DFT results

BEEF-vdW on rescaled rev-vdW-DF2 geometries predicts that inward diffusion of C at the Ti(0001) surface (1.9 C atoms/nm², from its most stable site on the surface to that up to 2.15 Å deep) (remark: the same calculation in rev-vdW-DF2 missed its lab check; magnetic, but relaxed without spin) has an overall activation energy (no ZPE) of 0.18 eV. rev-vdW-DF2//r²SCAN+rVV10 predicts that the ligand transfer F* + AlCl(CH3)2 → CH3* + AlFCl(CH3), which hands CH3 to a top Zn atom (originally bonded to 5 F) on (110) facet of ZnF2 (lateral cell area of 1.65 nm²) (remark: r2SCAN+rVV10 missed its lab check on barriers; a higher saddle may lie on the way; a more strongly bound state lies off this path) has an effective activation energy Ea,eff (largest uphill climb from any state to a later one, desorption included) of 1.92 eV. RPBE//r²SCAN+rVV10 predicts that the etch step *NiCl + *Cl → NiCl2(g) (the Ni is an adatom, and takes Cl from the terrace) on Ni(111) bearing 4.8 terrace Cl per nm² (lateral cell area of 0.83 nm²) (remark: not checked against measurements; another form of the site takes a further ligand with no barrier; the open-shell product is less sure; the saddle may be that of another motion) has an effective activation energy Ea,eff (largest uphill climb from any state to a later one, desorption included) of 1.27 eV. BEEF-vdW on rescaled rev-vdW-DF2 geometries gives outward hopping of atomic O at the Ir(111) facet (weakest-bound O_ads of 9 per cell (15.5 atoms nm⁻²), starting 2.15–4.3 Å below the surface and ending in the first 2.15 Å below it, both at minimum-energy sites, coadsorbates staying on the surface) (remark: not checked against measurements; a lower route may have been missed; the saddle leads to a state with a displaced host atom) an overall activation energy (no ZPE) of 2.15 eV. ωB97M-V//r²SCAN+rVV10 gives the reaction O-Co(C5H5)* + N2H4 → O-Co(NHNH2)* + CpH (co-reactant's ligand exchange; following O-H* + CoCp2 → O-Co(C5H5)* + CpH; the grafted Co is bonded to one O and one OH of the surface) on hydroxylated α-cristobalite SiO2(101) with 4.9 single silanols per nm² (1.63 nm² slab cell) (remark: r2SCAN+rVV10 missed its lab check on barriers; a lower path may exist; a spin crossing wasn't calculated; its electronic state is in doubt; other bonds change too; the reference surface isn't in its lowest form) a maximum uphill energy along the full pathway through desorption, from any state to any later one of 2.31 eV. r²SCAN+rVV10 predicts that the etch step *TaF3 + *F → TaF4(g) (the Ta is an adatom, and takes F from the terrace) on Ta(110) bearing 0.8 terrace F per nm² (lateral cell area of 1.23 nm²) (remark: not checked against measurements; a higher saddle may lie on the way; the open-shell product is less sure) has an effective activation energy Ea,eff (largest uphill climb from any state to a later one, desorption included) of 3.90 eV. RPBE//r²SCAN+rVV10 predicts that the etch step (*Si)2(*SiH)SiH + OH(g) → (*Si)2(*SiH)Si• + H2O(g) (OH• taking H) on (100) silicon with a 2×1 dimer reconstruction and every dimer atom singly H-terminated (periodic slab with a lateral area of 1.18 nm²) (remark: r2SCAN+rVV10 missed its lab check on barriers; no saddle was found; semilocal DFT tends to lower or remove radicals' barriers) has a largest forward energy span between any two states of the reaction profile, including desorption of 0.00 eV. HSE06-D3(BJ)//r²SCAN+rVV10 predicts that the ligand transfer F* + Ga(CH3)3 → CH3* + GaF(CH3)2, which hands CH3 to a top Hf atom (originally bonded to 5 F and 1 O) on a-HfO2 with 6.7 F/nm² (lateral cell area of 1.19 nm²) (remark: r2SCAN+rVV10 missed its lab check on barriers; a higher saddle may lie on the way; a lower path may exist; a more strongly bound state lies off this path; one patch of a glass that a learned potential made; the barrier may be largely the molecule's release from another site; the saddle may be that of another motion; the surface is metastable, as it has a lower form) has an effective activation energy Ea,eff (largest uphill climb from any state to a later one, desorption included) of 1.98 eV. BEEF-vdW on rescaled rev-vdW-DF2 geometries predicts that inward diffusion of Cl at the Al/Ni-terminated NiAl(110) surface (1.4 Cl atoms/nm², from its most stable site on the surface to that 2.15 to 4.3 Å deep) (remark: not checked against measurements; the saddle leads to a state with a displaced host atom) has an overall activation energy (no ZPE) of 6.80 eV. RPBE//r²SCAN+rVV10 gives the ligand transfer Cl* + Zn(CH3)2 → CH3* + ZnCl(CH3), which hands CH3 to a top Cu atom (originally bonded to 3 Cl) on (110) facet of CuCl (lateral cell area of 1.60 nm²) (remark: r2SCAN+rVV10 missed its lab check on barriers; a lower path may exist; the product has a lower form; the whole slab distorted, so it may not be the real surface) an effective activation energy Ea,eff (largest uphill climb from any state to a later one, desorption included) of 0.87 eV. HSE06-D3(BJ)//r²SCAN+rVV10 gives the ligand transfer F* + SiHCl(CH3)2 → Cl* + SiHF(CH3)2, which hands Cl to a top Zn atom (originally bonded to 4 F and 1 O) on fluorinated wurtzite ZnO (10-10) surface with an F coverage of 11.9 nm⁻² (lateral cell area of 1.34 nm²) (remark: r2SCAN+rVV10 missed its lab check on barriers; a lower path may exist; a more strongly bound state lies off this path; the surface is metastable, as it has a lower form) an effective activation energy Ea,eff (largest uphill climb from any state to a later one, desorption included) of 0.55 eV. RPBE//r²SCAN+rVV10 predicts that the ligand transfer F* + BCl3 → Cl* + BFCl2, which hands Cl to a top Ca atom (originally bonded to 7 F) on (111) facet of CaF2 (lateral cell area of 1.52 nm²) (remark: r2SCAN+rVV10 missed its lab check on barriers; a lower path may exist; a more strongly bound state lies off this path; the saddle may be that of another motion) has an effective activation energy Ea,eff (largest uphill climb from any state to a later one, desorption included) of 0.18 eV.